First-principles data

[HSE06 hybrid DFT] 2H-aluminium nitride, zirconium at the aluminum position paired with zirconium at the aluminum position (ZrAl–ZrAl), charge -1, spin 1/2, about Cs symmetry, nucleus: N with 3 Al at 1.83 to 1.87 Å and 1 Zr at 2.12 Å, 2.12 Å from the atom with the most spin, mean of 2 alike: nitrogen-14 hyperfine interaction tensor eigenvalue closest to zero = -0.34 MHz, intermediate-magnitude principal value of the ¹⁴N hyperfine tensor = -0.68 MHz, largest-magnitude principal value of the ¹⁴N hyperfine tensor = 3.14 MHz, core polarisation term of the ¹⁴N isotropic HFCC = -0.81 MHz